First-principles data

binary-encounter-Bethe (BEB) theory on G0W0 levels//ωB97X-D3(BJ) run on gaseous Ti(NHMe)4, name: tetrakis(methylamido)titanium (remark: not checked against measurements) finished: electron-impact total ionization cross section (TICS) at 10 eV = 0.955 Å², electron-impact total ionization cross section (TICS) at 12 eV = 2.41 Å², electron-impact total ionization cross section (TICS) at 15 eV = 5.35 Å², electron-impact total ionization cross section (TICS) at 20 eV = 11.5 Å², electron-impact total ionization cross section (TICS) at 30 eV = 20.1 Å², electron-impact total ionization cross section (TICS) at 50 eV = 27.0 Å²
binary-encounter-Bethe (BEB) theory on Hartree-Fock orbitals with an ωB97M-V threshold run on gaseous IrO2H2, name: dihydridodioxoiridium (remark: not checked against measurements; its ionization threshold is unsure) finished: electron-impact total ionization cross section (TICS) at 10 eV = 0.00745 Å², electron-impact total ionization cross section (TICS) at 12 eV = 0.156 Å²
binary-encounter-Bethe (BEB) theory on G0W0 levels//ωB97X-D3(BJ) run on gaseous Si(SiCl3)Cl2, name: dichloro(trichlorosilyl)silicon (remark: not checked against measurements) finished: electron-impact total ionization cross section (TICS) at 10 eV = 0.126 Å², electron-impact total ionization cross section (TICS) at 12 eV = 0.443 Å², electron-impact total ionization cross section (TICS) at 15 eV = 3.00 Å², electron-impact total ionization cross section (TICS) at 20 eV = 8.71 Å², electron-impact total ionization cross section (TICS) at 30 eV = 16.2 Å², electron-impact total ionization cross section (TICS) at 50 eV = 21.8 Å²
binary-encounter-Bethe (BEB) theory on G0W0 levels//ωB97X-D3(BJ) run on gaseous GeH(OH), name: hydrido(hydroxo)germanium (remark: not checked against measurements) finished: electron-impact total ionization cross section (TICS) at 10 eV = 0.123 Å², electron-impact total ionization cross section (TICS) at 12 eV = 0.525 Å², electron-impact total ionization cross section (TICS) at 15 eV = 1.34 Å², electron-impact total ionization cross section (TICS) at 20 eV = 2.75 Å², electron-impact total ionization cross section (TICS) at 30 eV = 4.58 Å², electron-impact total ionization cross section (TICS) at 50 eV = 5.91 Å²
binary-encounter-Bethe (BEB) theory on G0W0 levels//ωB97X-D3(BJ) run on gaseous GeCl2(NMe2), name: dichloro(dimethylamido)germanium (remark: not checked against measurements) finished: electron-impact total ionization cross section (TICS) at 10 eV = 0.200 Å², electron-impact total ionization cross section (TICS) at 12 eV = 0.773 Å², electron-impact total ionization cross section (TICS) at 15 eV = 2.99 Å², electron-impact total ionization cross section (TICS) at 20 eV = 7.34 Å², electron-impact total ionization cross section (TICS) at 30 eV = 13.4 Å², electron-impact total ionization cross section (TICS) at 50 eV = 18.0 Å²
binary-encounter-Bethe (BEB) theory on G0W0 levels//ωB97X-D3(BJ) run on gaseous WH5, name: tungsten pentahydride (remark: not checked against measurements) finished: electron-impact total ionization cross section (TICS) at 10 eV = 0.106 Å², electron-impact total ionization cross section (TICS) at 12 eV = 0.440 Å², electron-impact total ionization cross section (TICS) at 15 eV = 1.94 Å², electron-impact total ionization cross section (TICS) at 20 eV = 4.25 Å², electron-impact total ionization cross section (TICS) at 30 eV = 6.82 Å², electron-impact total ionization cross section (TICS) at 50 eV = 8.31 Å²
binary-encounter-Bethe (BEB) theory on G0W0 levels//ωB97X-D3(BJ) run on gaseous SiH2(CF3), name: dihydrido(trifluoromethyl)silicon (remark: not checked against measurements) finished: electron-impact total ionization cross section (TICS) at 10 eV = 0.0256 Å², electron-impact total ionization cross section (TICS) at 12 eV = 0.222 Å², electron-impact total ionization cross section (TICS) at 15 eV = 0.715 Å², electron-impact total ionization cross section (TICS) at 20 eV = 2.18 Å², electron-impact total ionization cross section (TICS) at 30 eV = 5.01 Å², electron-impact total ionization cross section (TICS) at 50 eV = 7.66 Å²
binary-encounter-Bethe (BEB) theory on G0W0 levels//ωB97X-D3(BJ) run on gaseous PdO, name: palladium monoxide (remark: not checked against measurements) finished: electron-impact total ionization cross section (TICS) at 10 eV = 0.115 Å², electron-impact total ionization cross section (TICS) at 12 eV = 0.718 Å², electron-impact total ionization cross section (TICS) at 15 eV = 1.98 Å², electron-impact total ionization cross section (TICS) at 20 eV = 3.80 Å², electron-impact total ionization cross section (TICS) at 30 eV = 6.06 Å², electron-impact total ionization cross section (TICS) at 50 eV = 7.96 Å²
binary-encounter-Bethe (BEB) theory on G0W0 levels//ωB97X-D3(BJ) run on gaseous GaMe3(SMe2), name: (dimethyl sulfide)trimethylgallium (remark: not checked against measurements) finished: electron-impact total ionization cross section (TICS) at 10 eV = 0.322 Å², electron-impact total ionization cross section (TICS) at 12 eV = 1.27 Å², electron-impact total ionization cross section (TICS) at 15 eV = 3.82 Å², electron-impact total ionization cross section (TICS) at 20 eV = 9.29 Å², electron-impact total ionization cross section (TICS) at 30 eV = 16.9 Å², electron-impact total ionization cross section (TICS) at 50 eV = 22.7 Å²
binary-encounter-Bethe (BEB) theory on G0W0 levels//ωB97X-D3(BJ) run on gaseous VO(OMe), name: methoxooxovanadium (remark: not checked against measurements) finished: electron-impact total ionization cross section (TICS) at 10 eV = 0.113 Å², electron-impact total ionization cross section (TICS) at 12 eV = 0.588 Å², electron-impact total ionization cross section (TICS) at 15 eV = 1.81 Å², electron-impact total ionization cross section (TICS) at 20 eV = 4.04 Å², electron-impact total ionization cross section (TICS) at 30 eV = 7.14 Å², electron-impact total ionization cross section (TICS) at 50 eV = 9.89 Å²
binary-encounter-Bethe (BEB) theory on Hartree-Fock orbitals with an ωB97M-V threshold run on gaseous PtI4, name: platinum tetraiodide (remark: not checked against measurements; its ionization threshold is unsure) finished: electron-impact total ionization cross section (TICS) at 10 eV = 0.298 Å²
binary-encounter-Bethe (BEB) theory on G0W0 levels//ωB97X-D3(BJ) run on gaseous SbH2I, name: dihydridoiodoantimony (remark: not checked against measurements) finished: electron-impact total ionization cross section (TICS) at 10 eV = 0.225 Å², electron-impact total ionization cross section (TICS) at 12 eV = 1.43 Å², electron-impact total ionization cross section (TICS) at 15 eV = 3.79 Å², electron-impact total ionization cross section (TICS) at 20 eV = 6.78 Å², electron-impact total ionization cross section (TICS) at 30 eV = 10.1 Å², electron-impact total ionization cross section (TICS) at 50 eV = 11.6 Å²